{"formula": "Rb2LiCuCl4", "sg": "Fddd", "xc": "r2SCAN+rVV10", "energy spacing of the two uppermost valence bands [eV]": 0.00}
{"formula": "K3NaTe2", "sg": "Ibam", "xc": "r2SCAN+rVV10", "energy spacing of the two uppermost valence bands [eV]": 0.00}
{"formula": "KAsBr4", "sg": "C2/c", "xc": "r2SCAN+rVV10", "energy spacing of the two uppermost valence bands [eV]": 0.24}
{"formula": "SrTa2S6", "sg": "C2/m", "xc": "r2SCAN+rVV10", "energy spacing of the two uppermost valence bands [eV]": 0.58}
{"formula": "Fr2RbAsF6", "sg": "Fm-3m", "xc": "r2SCAN", "energy spacing of the two uppermost valence bands [eV]": 2.77}
{"formula": "Os2As3P", "sg": "Pm", "xc": "r2SCAN", "energy spacing of the two uppermost valence bands [eV]": 0.18}
{"formula": "FrBiSe2", "sg": "R-3m", "xc": "r2SCAN+rVV10", "energy spacing of the two uppermost valence bands [eV]": 0.42}
{"formula": "Nb3SIBr3Cl3", "sg": "P3m1", "xc": "r2SCAN+rVV10", "energy spacing of the two uppermost valence bands [eV]": 0.00}
{"formula": "Li2(NH3BH3)(BH4)2", "sg": "Pnma", "xc": "r2SCAN", "energy spacing of the two uppermost valence bands [eV]": 0.00}
{"formula": "KMgSbTe3", "sg": "P21/m", "xc": "r2SCAN+rVV10", "energy spacing of the two uppermost valence bands [eV]": 0.21}
{"formula": "Mo3Se2S4", "sg": "P3m1", "xc": "r2SCAN+rVV10", "energy spacing of the two uppermost valence bands [eV]": 0.14}
{"formula": "CaCuSeF", "sg": "P4/nmm", "xc": "r2SCAN", "energy spacing of the two uppermost valence bands [eV]": 0.00}
{"formula": "Ag2BeSnS4", "sg": "I-42m", "xc": "r2SCAN", "energy spacing of the two uppermost valence bands [eV]": 0.00}
{"formula": "NaAtO2F2", "sg": "Cmcm", "xc": "r2SCAN", "energy spacing of the two uppermost valence bands [eV]": 0.00}
{"formula": "YInGeS4", "sg": "P21", "xc": "r2SCAN+rVV10", "energy spacing of the two uppermost valence bands [eV]": 0.07}
{"formula": "Ag3SnP7", "sg": "P21/m", "xc": "r2SCAN", "energy spacing of the two uppermost valence bands [eV]": 0.02}
{"formula": "Y2I3", "sg": "C2/m", "xc": "r2SCAN+rVV10", "energy spacing of the two uppermost valence bands [eV]": 0.07}
{"formula": "FrZnH3", "sg": "P21/c", "xc": "r2SCAN", "energy spacing of the two uppermost valence bands [eV]": 0.13}
{"formula": "KScGeTe3", "sg": "P21/m", "xc": "r2SCAN+rVV10", "energy spacing of the two uppermost valence bands [eV]": 0.05}
{"formula": "Y2Zr2S7", "sg": "Imm2", "xc": "r2SCAN", "energy spacing of the two uppermost valence bands [eV]": 0.31}
{"formula": "C16H17ClO2Sn", "sg": "Cc", "xc": "r2SCAN+rVV10", "energy spacing of the two uppermost valence bands [eV]": 0.00}
{"formula": "TlPb2InBr6", "sg": "R3", "xc": "r2SCAN+rVV10", "energy spacing of the two uppermost valence bands [eV]": 0.43}
{"formula": "Ag2TiF6", "sg": "P42/mnm", "xc": "r2SCAN", "energy spacing of the two uppermost valence bands [eV]": 0.00}
{"formula": "Na2Zn(CO3)2", "sg": "R-3", "xc": "r2SCAN", "energy spacing of the two uppermost valence bands [eV]": 0.09}